We ran DFT-PBEsol on Ge5N8Si (space group I-4) ((001)-plane biaxial strain: +2.4%, cell clamped out of plane) (remark: doubtful) and found that its hole mass (harmonic mean over directions) is 1.477 m_e. When N2STh2 (space group I4/mmm) is calculated with DFT-PBEsol (remark: doubtful), the hole mass (harmonic mean over directions) is 0.858 m_e. When Br3NY2 (space group Ibam) is calculated with DFT (r2SCAN), the hole mass (harmonic mean over directions) is 0.666 m_e. We ran DFT-PBE on Sc2GaAlO6 (space group R3) and found that its hole mass (harmonic mean over directions) is 1.855 m_e. We ran DFT-PBEsol on Ga6P5As (space group C222) and found that its hole mass (harmonic mean over directions) is 0.187 m_e. We ran DFT-PBE on tetragonal BaO3Ti (under an applied pressure of 7.5 GPa) (remark: doubtful) and found that its hole mass (harmonic mean over directions) is 1.138 m_e. We ran DFT (LDA) on h-BN (space group P63/mmc) (-2.4% biaxial strain parallel to (0001)) (remark: doubtful) and found that its hole mass (harmonic mean over directions) is 0.870 m_e. We ran DFT (r2SCAN) on GeO8SiTi2 (space group Immm) (+1% biaxial strain parallel to (001)) and found that its hole mass (harmonic mean over directions) is 1.666 m_e, its energy relative to the unstrained cell is 4.288 meV/atom and its mean in-plane stress, positive in tension is 7.098 GPa.